Calculated properties

1. InGaZnO₄ in the amorphous phase, O atom (bonded to 1 In and 2 Ga; 3.80 Å from the defect) at interstitial H (charge +1; as a hydroxyl; nearest metals In at 2.4 Å, Zn at 2.5 Å, Zn at 2.6 Å, In at 2.6 Å and Ga at 2.7 Å): DFT-r2SCAN (remark: such values missed their lab check; a learned potential made the glass; the sign means little, as η is near 1) C_Q(¹⁷O) -2.92 MHz, electric field gradient asymmetry parameter 0.94